| formula | space group | case | theory | remark | result | measured |
|---|---|---|---|---|---|---|
| HfO2 | P42/nmc | (100) surface, 5.3 Å film | LDA | - | electron affinity 2.38 eV | HfO2 (phase not stated): electron affinity = 2.7 eV |
| C2FeN2Te2 | #12 | atomically thin sheet, 2-layer | LDA | doubtful | harmonic mean of the directional hole effective masses 2.930 m_0 | - |
| Al2C4Ta3Ti3 | #156 | Ga substituting for Al (Ga_Al) (next to 6 Al and 6 Ta), 1/8 substitution | PET-OMat-S (machine-learned potential) | - | substitutional energy 0.05 eV | - |
| CdHgSSe | P3m1 | (11-20) surface, 6.3 Å film | HSE | - | ionisation energy 6.26 eV | - |
| CHfN2Ti2 | #44 | - | PET-MAD-S 1.6 (machine-learned potential) | - | shear modulus (VRH average) 160.3 GPa; aggregate Young's modulus Y (VRH) 394.4 GPa; Poisson's ratio (Hill) 0.230; polycrystalline longitudinal sound velocity 7.451 km/s; shear sound speed (polycrystalline) 4.410 km/s; θ_D from elastic constants 663.1 K | - |
| GeSi | #44 | Sb substituting for Ge (Sb_Ge), 1/16 substitution | AM05 | doubtful: it includes the strain energy of another functional's geometry | substitutional energy 0.81 eV | - |
| C2SiZr(11-20) surface | #186 | 8.2 Å thick film | PBE0@PBE | - | calculated bandgap energy 2.33 eV | - |
| GeHfSi3Ti | #5 | - | SevenNet-l3i5 (machine-learned potential) | - | lowest optical-branch frequency at the BZ center (negative for an imaginary mode) 110.8 cm^-1 | - |